Q: What does OFR2 give for HfSc₅Rh₄In₆ (Amm2) (remark: doubtful: it includes the strain energy of another functional's geometry)?
A: The heat of formation is -0.70 eV atom⁻¹.

Q: What does r2SCAN give for HfTiNbSi₆ (Imm2)?
A: The heat of formation is -0.34 eV atom⁻¹.

Q: What does r²SCAN+rVV10 give for Bi substituting for Sn in SnSbAs2 (R3m) (25% Bi)?
A: The cell parameter a is 3.946 Å, the c-axis length is 23.77 Å, the ⟨d_NN⟩ (dopant site, 3-fold coordination) is 2.744 Å and the ΔV_atom/V_atom is 4.774 %.

Task: estimate the HSE06 result for ZnP₂ (100) (Pna2₁) (t_film = 13.8 Å).
Answer: E_vac − E_CBM 3.20 eV